DFT results

r2SCAN meta-GGA gives the strontium zinc silicide Sr<sub>4</sub>Zn<sub>3</sub>Si<sub>5</sub> (P-6m2) a formation energy of -0.48 eV per atom.
r2SCAN meta-GGA predicts that the zirconium palladium oxide Zr<sub>4</sub>Pd<sub>2</sub>O (Fd-3m) has a mean ε2 of the transitions between bands from 800 to 2500 nm of 36.6, a mean absorption of a small sphere in water from 700 to 1350 nm of 5.4 μm² per μm³ and a mean absorption of a small sphere in water from 400 to 700 nm of 14.3 μm² per μm³.